1. Zr4Co4NiPd (space group Pmmm), 1 + 1 superlattice: EAM (force field) arithmetic mean of the Voigt and Reuss shear moduli 31.39 GPa, modulus of elasticity (Hill average) 88.11 GPa, νH 0.404, longitudinal wave velocity of the polycrystalline aggregate 4.924 km s⁻¹, polycrystalline transverse sound velocity 1.979 km s⁻¹, θD^el 265.6 K